Computed values

Calculations on RhNi2V2 in C2/m with r²SCAN yield an E_f of -0.23 eV atom⁻¹.
Calculations on Ti2ZrC3 in P-3m1 with r²SCAN yield an E_f of -0.93 eV atom⁻¹.
With r²SCAN, we obtain for Pt2MgSc2La in P-3m1 an E_f of -0.95 eV atom⁻¹.
Calculations on NaAg2SbBr8 in P2/m with r2SCAN+rVV10 yield an E_f of -0.63 eV atom⁻¹.
Calculations on Mg2AgGeSe4 in I-42m with r2SCAN+rVV10 yield an E_f of -0.73 eV atom⁻¹.
Calculations on ZnSr3 in Pnma with r²SCAN yield an E_f of -0.09 eV atom⁻¹.
With r2SCAN+U+rVV10, we obtain for MnIn3Br5 in I4/mcm an E_f of -0.87 eV atom⁻¹.
Calculations on PdNiLa2Sb2 in P-6m2 with r²SCAN yield an E_f of -1.10 eV atom⁻¹.
Calculations on CaLaMg4Pt2 in Amm2 with r²SCAN yield an E_f of -0.71 eV atom⁻¹.
With r²SCAN, we obtain for AgYGe in P-62m an E_f of -0.72 eV atom⁻¹.
With r²SCAN, we obtain for PdCo5Ti6 in Immm an E_f of -0.40 eV atom⁻¹.
With r²SCAN, we obtain for TiZrSc2P4 in P2/m an E_f of -1.53 eV atom⁻¹.
Calculations on Rb2YGaBr6 in P21/c with r2SCAN+rVV10 yield an E_f of -1.78 eV atom⁻¹.
Calculations on Sc3MnC4 in Immm with r²SCAN yield an E_f of -0.55 eV atom⁻¹.
Calculations on ScTiRuIr in F-43m with r²SCAN yield an E_f of -0.93 eV atom⁻¹.
With r2SCAN+rVV10, we obtain for SnTe5 in P2/m an E_f of -0.06 eV atom⁻¹.
With r2SCAN+rVV10, we obtain for IBrCl in P1 an E_f of -0.18 eV atom⁻¹.
Calculations on Zn3Au3Cu2 in P-62m with r²SCAN yield an E_f of -0.14 eV atom⁻¹.
Calculations on Mn2OF3 in Amm2 with r2SCAN+U yield an E_f of -2.62 eV atom⁻¹.
With r²SCAN, we obtain for IrNdBa3O6 in R-3c an E_f of -2.63 eV atom⁻¹.
Calculations on RhNb5 in Cmmm with r²SCAN yield an E_f of -0.20 eV atom⁻¹.
Calculations on C13H13ClCuN2O3 in P-1 with r2SCAN+rVV10 yield an E_f of -0.26 eV atom⁻¹.
With r²SCAN, we obtain for RbLuN4H8 in C2/c an E_f of -0.62 eV atom⁻¹.
With r²SCAN, we obtain for Pu2PdTlS4 in Cmcm an E_f of -1.48 eV atom⁻¹.